Calculated properties

Within PBEsol, a Li-for-Ga substitution in ordered Mg$_{7}$In$_{0.5}$Ga$_{0.5}$ (No. 123) (1 out of 4) is found to have a substitution energy of 0.35 eV.
A Ge-for-As substitution (next to 4 Al) in ordered Ga$_{0.25}$Al$_{0.75}$P$_{0.25}$As$_{0.75}$ (No. 38) (1 out of 18) was studied in r²SCAN, where its substitution energy equals 2.28 eV.
A Cu-for-Ga substitution in Ba$_{3}$Ga$_{2}$Al$_{3}$ (No. 194) (1 out of 8) was studied in TM (remark: doubtful: it includes the strain energy of another functional's geometry), where its substitution energy equals 1.15 eV.
A P-for-Te substitution (next to 4 Hg) in Hg$_{2}$ZnTe$_{3}$ (No. 119) (1 out of 15) was studied in r²SCAN, where its substitution energy equals 1.09 eV.
Within PBEsol, a Li-for-Cu substitution (site 2 of 2) in Cu$_{3}$AsSe$_{4}$ (No. 121) (1 out of 12) is found to have a substitution energy of -1.36 eV.
As substituting for Sb in Ti2FePtSb2 (Fdd2) (1 in 8) was studied in LDA (remark: doubtful: it includes the strain energy of another functional's geometry), where its substitution energy equals -0.16 eV.
Within r²SCAN+rVV10, a Mn-for-W substitution (next to 3 Mo, 4 Ta and 7 W) in Ta$_{2}$W$_{4}$Mo (No. 166) (1 out of 16) (remark: doubtful: it includes the strain energy of another functional's geometry) is found to have a substitution energy of 0.72 eV.
A Ga-for-Cd substitution (site 5 of 5) in Cd$_{5}$ZnSe$_{5}$Te (No. 25) (1 out of 10) was studied in WC (remark: doubtful: it includes the strain energy of another functional's geometry), where its substitution energy equals 0.45 eV.
Within SG4, an Al-for-Ga substitution in ordered In$_{0.75}$Ga$_{0.25}$Bi (No. 215) (1 out of 4) (remark: doubtful: it includes the strain energy of another functional's geometry) is found to have a substitution energy of 0.21 eV.
A Cu-for-Al substitution in purple plague (AuAl$_{2}$) (No. 225) (1 out of 32) was studied in r²SCAN (remark: doubtful), where its substitution energy equals 1.09 eV.
Within BLYP, a cobalt dopant on a ruthenium site in triclinic Ba2LaRuO6 (P-1) (1 out of 4) (remark: not the ground state; doubtful: it includes the strain energy of another functional's geometry) is found to have a substitution energy of 1.85 eV.
Within HSE06, As substituting for Ge (site 9 of 11) in SnGe11 (P1) (1 in 33) is found to have a substitution energy of 0.70 eV.
Within HSE06, Br substituting for C in V2GaC (P63/mmc) (1 in 8) is found to have a substitution energy of 5.76 eV.
An Ag-for-Ni substitution in MnNi$_{2}$Al$_{4}$ (No. 166) (1 out of 8) was studied in r²SCAN (remark: doubtful: it includes the strain energy of another functional's geometry), where its substitution energy equals 1.81 eV.
Within r²SCAN+D3(BJ), S substituting for Se (next to 2 Ir and 1 Ni) in IrNiSe4 (C2/m) (1 in 24) is found to have a substitution energy of -0.18 eV.
Within r²SCAN+rVV10, an As-for-Te substitution (site 3 of 8) in ordered Cd$_{0.875}$Zn$_{0.125}$Te (No. 156) (1 out of 24) is found to have a substitution energy of 1.60 eV.
Within PBEsol, a Na-for-Y substitution in M'-YTaO$_{4}$ (1 out of 4) is found to have a substitution energy of 9.65 eV.
A Lu-for-Ta substitution in alpha-Ta$_{2}$C (1 out of 18) was studied in PET-OMat-S (machine-learned potential), where its substitution energy equals 1.10 eV.
Within OFR2, an O-for-N substitution (site 6 of 8) in Zn$_{3}$Al$_{2}$Si$_{3}$N$_{8}$ (No. 6) (1 out of 16) (remark: doubtful: it includes the strain energy of another functional's geometry) is found to have a substitution energy of -0.84 eV.
A Bi-for-Mo substitution in A15 Mo$_{3}$Ir (1 out of 24) was studied in LDA (remark: doubtful: it includes the strain energy of another functional's geometry), where its substitution energy equals 2.79 eV.
An As-for-Te substitution in MgTe (No. 216) (1 out of 16) was studied in BEEF-vdW (remark: doubtful: it includes the strain energy of another functional's geometry), where its substitution energy equals 2.06 eV.
Within vdW-DF2, a Pb-for-Si substitution (next to 3 Ge and 1 Sn) in Sn$_{5}$Ge$_{4}$Si$_{3}$ (No. 156) (1 out of 9) (remark: doubtful: it includes the strain energy of another functional's geometry) is found to have a substitution energy of -0.16 eV.
A Rb-for-Ba substitution in BaSbSe$_{2}$F (No. 14) (1 out of 8) was studied in rev-vdW-DF2 (remark: doubtful: it includes the strain energy of another functional's geometry), where its substitution energy equals 3.65 eV.
Within r²SCAN+SOC, a Pb-for-Mo substitution in MoN (No. 156) (1 out of 18) is found to have a substitution energy of 4.71 eV.